ilmenite-type MgGeO3 (R-3), -1.5% uniaxial strain along [1-100], other dimensions held | DFT (r2SCAN) | mean electron effective mass 0.36 electron masses